monoclinic HfO2(001) film on an amorphous SiO2 substrate, O atom (bonded to 1 Si at 1.59 Å and 1 Hf at 2.01 Å with an angle of 146°; 1.3 Å into the amorphous SiO2 from the interface) in a stack by PBEsol ΔSCF on HSE06 geometries (remark: atoms' shifts narrowly missed their lab check; one small model of the interface; includes this model's interface dipole) → O 1s photoemission peak shift on the binding-energy scale, measured from the mean position inside the monoclinic-phase HfO2 -0.01 eV, initial-state part of the O 1s shift (relative to the mean line inside the monoclinic HfO2) -0.83 eV, final-state (screening) part of the O 1s shift (relative to the mean line inside the monoclinic HfO2) 0.82 eV
TiN(100) slab, initially bare, with Br surface coverage of 1.4 atoms per square nanometre, removal of one surface atom as TiBr(g), surface area of 0.71 nm² per cell by rev-vdW-DF2//r²SCAN+rVV10 (remark: not checked against measurements; an upper bound) → minimum removal energy over the sites sampled, any ligands coming from the surface 8.24 eV
gaseous SiCl2(OtBu), name: (tert-butoxo)dichlorosilicon by binary-encounter-Bethe (BEB) theory on Hartree-Fock orbitals with an ωB97M-V threshold (remark: not checked against measurements) → maximum total electron-impact ionization cross section 20.0 Å², incident electron energy at maximum ionization cross section 76 eV
attack of H2SO4(aq) that breaks the Si–N bond of Si(NH2)3-N(SiH3)2 (a cluster representing silicon nitride), associative mechanism, 3 additional explicit waters, preformed etchant complex at 1 mol/L by LC-ωPBE-D3(BJ)/SMD//B3LYP-D4 (remark: this method missed its lab check; the change with temperature is unreliable; probably overstates the barrier, as another protonated group would leave first; ωB97M-V's Si-N barriers are far below those from measured etch rates) → base-10 logarithm of the per-bond Eyring rate in s⁻¹ at 80 °C and a pre-associated etchant concentration of 1 mol L⁻¹ 1.1, base-10 logarithm of the per-bond Eyring rate in s⁻¹ at 160 °C and a pre-associated etchant concentration of 1 mol L⁻¹ 3.2
amorphous SiO2 with 4.1 OH per nm², band of the antisymmetric deformation of CH3 bonded to C (2 modes per cell) at the reacting site after the step O-H* + Si(nPr)Cl3 → O-Si(nPr)Cl2* + HCl, 1.5 nm² cell by DFT-PBEsol (remark: not checked against measurements; one small patch, and a learned potential made the glass; the product may have lower forms; rough, from few k-points) → IIR per cell (in-plane, x + y) 12 km/mol
amorphous Al2O3 bearing 7.2 OH per nm², with adsorbed SF4, not dissociated, surface concentration 0.90E14 cm-2 by r²SCAN+rVV10 (remark: partly dissociated, with a bond stretched by over 18%; one small patch, and a learned potential made the glass; the surface is metastable, as it has a lower form; at best metastable, as a reacted form is lower in r2SCAN+rVV10) → minimum F-Al distance between adsorbate F and surface Al 1.83 Å, largest S-F bond length change upon adsorption 0.444 Å
gas-phase dissociative ionization e⁻ + PtMe2(cod) → PtMe(cod) + CH3⁺ + 2 e⁻, cod: 1,5-cyclooctadiene by B2GP-PLYP-D3(BJ)//ωB97X-D3(BJ) (remark: not checked against measurements) → minimum energy thermochemically required for the reaction at 0 K 12.85 eV
amorphous 1:3:6 indium-gallium-zinc oxide, O atom (bonded to 1 In, 1 Ga and 1 Zn; 3.33 Å from the defect) at an O vacancy (charge 0; the missing O was bonded to 2 In, 1 Ga and 1 Zn; nearest metals Zn at 1.8 Å, In at 1.8 Å, Ga at 2.3 Å, In at 2.6 Å and Zn at 3.3 Å) by LAK on r²SCAN geometries (remark: such values missed their lab check; a learned potential made the glass; it may ionize in a larger cell) → C_Q (e²qQ/h) of ¹⁷O 4.22 MHz
the gas-phase dissociative ionization e⁻ + Si(NH2)(NMe2)2 → Si(NMe2)2⁺ + NH2 + 2 e⁻ by PBE0-D3(BJ)//ωB97X-D3(BJ) (remark: not checked against measurements) → minimum energy thermochemically required for the reaction at 0 K 9.92 eV
hexagonal elemental ruthenium [P63/mmc, hexagonal], bound vacancy–chlorine pair, chlorine with 9 Ru in its first coordination shell by RPBE on rescaled r²SCAN geometries (remark: not checked against measurements; the small cell strains the interstitial, raising its energy) → interstitial Cl–vacancy binding energy without zero-point correction (positive = attractive) 5.67 eV, vacancy trap binding energy for the chlorine interstitial (attraction positive, r2SCAN ZPVE included) 5.71 eV
wurtzite AlN with 16.7% Ca and 16.7% Ti on the cation sublattice, (0001) thin film under -2% biaxial strain, one quasirandom Al32Ca8Ti8N48 supercell by r²SCAN+rVV10 → ECN of Al 3.9, d_mean(Al), bond length 1.888 Å, ECN of Ca 4.0, d_mean(Ca), bond length 2.252 Å, ECN of Ti 3.9, d_mean(Ti), bond length 1.912 Å
wet-etch step in which aqueous OH⁻ breaks the Ga-As bond of the GaAs cluster model Ga(OH)2(H2O)-AsH2, 3 further explicit waters, etchant at 1 mol/L, an alternative to the lowest path found, hydrolysis by r²SCAN-D4/SMD//B3LYP-D4 (remark: this method missed its lab check; the metal has fewer neighbors than in many solids, so may react far more easily than its film; the metal may hold too few waters; ωB97M-V's barriers on metals are below measured ones) → Δ‡G at 25 °C (greatest increase from the reactants or any preceding local minimum) 107.6 kJ mol⁻¹